DFT results

## CZr (Fm-3m), brittle cleavage parallel to the (111) crystallographic plane, stepped cut, 6.66 Å × 6.66 Å cell with a cell angle of 60°
PBEsol on rescaled r²SCAN geometries results
remark: not checked against measurements; may depend on the slab's thickness; may be of another magnetic state
relaxed work of separation W_sep for the lowest-energy structure found with r2SCAN (both surfaces combined): 5.79 J m-2

## Ru (Fm-3m), brittle cleavage parallel to the (100) crystallographic plane, bulk interplanar distance at the cut d = 1.89 Å
RPBE on rescaled r²SCAN geometries results
remark: not checked against measurements; may be of another magnetic state
relaxed W_sep (1×1 cell, total for the two surfaces): 5.52 J m-2
rigid W_sep (both faces together, unrelaxed): 5.78 J m-2
maximum traction under rigid separation (estimated at the r2SCAN peak-traction opening): 38.2 GPa